monoclinic Gd2MoO6 by r2SCAN -> mean atomic volume 13 Å³ per atom
ordered In0.75Ga0.25Sb (P-43m) by r2SCAN+rVV10 -> net magnetization 0.0 μB/atom
TaMo5N9 (Cm) by r2SCAN -> density 7.92 g/cm³, decomposition energy (negative if stable) -8 meV atom⁻¹, cohesive energy per atom 5.94 eV per atom, density of states at the Fermi level 0.16 per eV per atom
CoTa2F12·2H2O (P1) by r2SCAN+rVV10 -> density 4.27 g/cm³, decomposition energy (negative if stable) 32 meV atom⁻¹, cohesive energy per atom 4.88 eV per atom
SrNbO3 (P21/c) by r2SCAN -> net magnetization 0.0 μB/atom
Co7MnAu8O16 (C2/m) by r2SCAN+U (remark: the magnetic order is undecided) -> net magnetization 0.1 μB/atom
sodium hexafluoroniobate(V) (R-3) by G0W0@r2SCAN -> calculated G₀W₀ quasiparticle band gap 10.14 eV
Fe2NiRhSbAs7 (P1) by r2SCAN -> ΔE_f -0.2 eV per atom
CaBi7Cu7TcO8Se8 (Pm) by r2SCAN -> calculated band gap 0.3 eV
KMnS2 (Pnma) by r2SCAN -> modulus of elasticity in shear 18 GPa, Young's modulus of elasticity 46 GPa
Ca5O4S (R-3m) by r2SCAN -> ΔE_f -3.0 eV per atom
WTe2 (C2/m) by r2SCAN+rVV10 -> density 9.17 g/cm³, decomposition energy (negative if stable) -69 meV atom⁻¹, cohesive energy per atom 4.55 eV per atom, density of states at the Fermi level 0.15 per eV per atom [measured: WTe2 (orthorhombic, Pmn21): density 9.44 g/cm³]